{"formula": "ZnInGaO4", "sg": "R3m", "case": "Pb on Zn's site, ordered model, charge +2, no free-carrier scattering, 1e20 defects/cm³", "xc": "PBEsol (partly with r²SCAN force constants) + T-matrix and Boltzmann transport", "remark": "the same calculation in r2SCAN missed its lab check on dopants that give free carriers; the real, disordered material conducts heat much less well", "mean phonon-defect scattering rate from the mass change alone (0.5 THz) [ns⁻¹]": 0.030, "mean phonon-defect scattering rate from the mass change alone (1 THz) [ns⁻¹]": 0.69, "mean phonon-defect scattering rate from the mass change alone (1.5 THz) [ns⁻¹]": 7.5, "mean phonon-defect scattering rate from the mass change alone (2 THz) [ns⁻¹]": 110, "mean phonon-defect scattering rate from the mass change alone (3 THz) [ns⁻¹]": 52, "mean phonon-defect scattering rate from the mass change alone (4 THz) [ns⁻¹]": 35}
{"formula": "beta-Ga2O3", "case": "strontium-for-gallium substitution, octahedral Ga site, charge -1, no free-carrier scattering, 1e20 defects/cm³", "xc": "r²SCAN + T-matrix and Boltzmann transport", "remark": "this method missed its lab check on dopants that give free carriers; the longest shear waves are probably too slow", "mean phonon-defect scattering rate from the mass change alone (1 THz) [ns⁻¹]": 0.0055}